| compound | space group | system | functional | result |
|---|---|---|---|---|
| CdZn₃GeO₆ | R3m | fixed CdZn₃SnO₆ cell | r2SCAN | nearest-neighbor distance averaged over all atoms 2.001 angstrom; mean Ge-site bond distance (CN = 7) 2.094 angstrom |
| Ca₂Au | Cmce | ε = +1% along [100], all other strain components zero | r2SCAN | nearest-neighbor distance averaged over all atoms 2.925 angstrom; shortest bond length from Ca to its first coordination sphere 2.925 angstrom; longest Ca–X distance (X = first-shell neighbor) 2.967 angstrom |
| AgAlTe2 | I-42d | +1.6% uniaxial strain along [110], other dimensions held | r2SCAN | nearest-neighbor distance averaged over all atoms 2.685 angstrom; shortest bond length from Te to its first coordination sphere 2.643 angstrom; longest Te–X distance (X = first-shell neighbor) 2.824 angstrom |
| Al₅As₃Bi₂ | R3m | fixed Al₅As₃Sb₂ cell | r2SCAN | nearest-neighbor distance averaged over all atoms 2.490 angstrom; mean Bi-site bond distance (CN = 4) 2.643 angstrom |